| compound | space group | case | method | remark | specific surface energy [J/m2] |
|---|---|---|---|---|---|
| CaCrO$_3$(001) | Pnma | 10.5 Å film | optPBE-vdW | not the ground state; doubtful: it includes the strain energy of another functional's geometry | 1.17 |
| Co$_2$La(11-20) | P6/mmm | 9.7 Å film | r2SCAN meta-GGA | doubtful | 1.41 |
| Au$_2$GaMg$_3$Y$_3$(10-10) | P-62m | 13.1 Å film | GGA-PBEsol | - | 1.34 |
| scheelite-type YVO4 | I41/a | (101) surface, 4.6 Å film | HSE06 hybrid DFT | - | 0.61 |